| crystal | symmetry | system | theory | remark | work function [eV] |
|---|---|---|---|---|---|
| Mg₂IrZn₂ | #15 | (001) slab, 9.9 Å film | r2SCAN meta-GGA | - | 3.97 |
| Ti4NbGa3 | I4/mcm | (101) surface, 6.7 Å film | DFT (PBEsol) | - | 3.90 |
| Y6In3O2 | I4/mmm | (101) surface, 4.6 Å film | r2SCAN+rVV10 | - | 2.74 |
| Yb₃Co | #62 | (100) slab, 14.3 Å film | r2SCAN+rVV10 | - | 2.93 |
| TiIrAu | #12 | (100) slab, 4.4 Å film | r2SCAN meta-GGA | - | 4.66 |
| TiTaZnC | - | (112̄0) slab, about 9 Å thick (on the ordered crystal's own axes), with Hf for the outermost Ti | MS-B86bl | - | 2.93 |
| Ta2Al | I41/amd | (001) surface, 19.4 Å film | DFT (PBEsol) | - | 4.61 |
| Zr₂Co₃Si₄ | #64 | (110) slab, 4.8 Å film | DFT-LDA | - | 4.72 |
| Ta₄FeZn | #124 | (101) slab, 3.9 Å film | HSE06 hybrid DFT | - | 4.22 |
| silver ferrite (AgFeO₂) | - | (001) slab, about 10 Å thick (on the ordered crystal's own axes), with Cu for the outermost Ag | r2SCAN meta-GGA | doubtful | 4.59 |
| Ru3Co2Ni | P3m1 | (11-20) surface, 6.6 Å film | r2SCAN meta-GGA | doubtful | 4.39 |
| V3Ni2 | I4/mmm | (110) surface, 7.0 Å film | r2SCAN meta-GGA | - | 4.30 |
| half-Heusler HfPtPb | #216 | (110) slab, 4.5 Å film | vdW-DF-C09 | - | 3.82 |
| TiPdGe | #187 | (112̄0) slab, 10.6 Å film | r2SCAN+rVV10 | - | 4.47 |
| La₃FeC₃ | #63 | (001) slab, 10.9 Å film | DFT (PBEsol) | - | 2.75 |
| inverse Heusler Mn2CoGa | F-43m | (110) surface, 6.0 Å film | HSE06 hybrid DFT | doubtful | 4.56 |